Computed values

Ge(100)-(2×1), with one OH and one H on each dimer, and every OH on the same side of the row, recoil ejection of H from the surface, kick along the outward normal to the H atom, which has 1 H-Ge bond to the surface and lies 0.66 Å below the highest atom, 1.28 nm² cell at 0 K, one trajectory after a recoil of 3.303 eV; r2SCAN molecular dynamics; rise of the H (at 2.27 fs): 0.53 Å; rise of the H (at 5.27 fs): 1.05 Å; rise of the H (at 9.77 fs): 1.56 Å; rise of the H (at 16.11 fs): 2.05 Å